| compound | space group | method | remark | mixing energy relative to Ag and Pd in the Fm-3m structure [meV per atom] |
|---|---|---|---|---|
| L10 AgPd | P4/mmm | revTPSS | doubtful: it includes the strain energy of another functional's geometry | -36.15 |